DFT results

formula & space group & case & functional & remark & result \\
\hline
α-quartz silica & P3$_2$21 & K at an interstitial site, charge +1, atom: O with 2 Si at 1.64 Å and 1 K at 2.58 Å, 2.6 Å from the defect & HSE06 ΔSCF on r²SCAN geometries & such values missed their lab check & O 1s BE shift vs. pristine crystal 1.12 eV \\
a-Al$_2$O$_3$/bixbyite In$_2$O$_3$(001) & - & O atom (bonded to 2 Al at 1.77 to 1.90 Å and 1 In at 2.11 Å; 1.6 Å from the defect's centre; 0.7 Å into the amorphous Al2O3 from the interface) at an O vacancy (charge +2; 1.2 Å into the amorphous Al2O3 from the interface) in a stack & PBEsol ΔSCF on HSE06 geometries & atoms' shifts narrowly missed their lab check; one small model of the interface; includes this model's interface dipole & core-level O 1s binding-energy shift (relative to the mean line inside the bixbyite In2O3 without the defect) 1.76 eV; initial-state part of the O 1s shift (relative to the mean line inside the bixbyite In2O3 without the defect) 0.90 eV; final-state (screening) part of the O 1s shift (relative to the mean line inside the bixbyite In2O3 without the defect) 0.86 eV \\
amorphous In-Zn oxide (In:Zn = 1:3) & - & O atom (neighbours Zn at 1.97 Å (which has 5 O), Zn at 2.00 Å (4 O), In at 2.13 Å (5 O), In at 2.16 Å (6 O); 2.56 Å from the defect) at interstitial H (charge -1; as H on metal; nearest metals In at 2.0 Å, In at 2.1 Å, Zn at 2.4 Å, Zn at 2.6 Å and Zn at 2.7 Å) & LAK ΔSCF on r²SCAN geometries & not checked against measurements; a learned potential made the glass; usually not the lowest form at this charge; without the cell's charged background, about 0.2 eV higher per unit of positive charge & O 1s core-level binding energy shift relative to the O average in the defect-free film -0.03 eV \\
amorphous In-Ga-Zn oxide (In:Ga:Zn = 1:1:2) & - & O atom (neighbours Ga at 1.83 Å (which has 4 O), Ga at 1.84 Å (4 O), In at 2.21 Å (6 O)), defect-free, quenched sample 1 & HSE06 ΔSCF on r²SCAN geometries & not checked against measurements; a learned potential made the glass & O 1s core-level binding energy shift relative to the O average in the defect-free film 0.51 eV \\